A Ga atom (with a share of the trapped electrons; neighbours O at 1.86, 1.86 and 1.88 Å; nearest metal Zn at 2.45 Å; 1.96 Å from the defect) at an O vacancy (charge 0; the missing O was bonded to 1 In, 1 Ga and 1 Zn; nearest metals Zn at 1.3 Å, Ga at 2.0 Å, In at 2.4 Å, Ga at 3.2 Å and Ga at 3.5 Å) in amorphous phase of InGaZnO4 (270 K/ps quench) was studied in LAK on r2SCAN geometries (remark: such values missed their lab check; a learned potential made the glass; the sign means little, as η is near 1), where its ⁷¹Ga quadrupole coupling C_Q (eQV_zz/h) equals -8.7 MHz and its quadrupolar asymmetry parameter η_Q equals 0.84.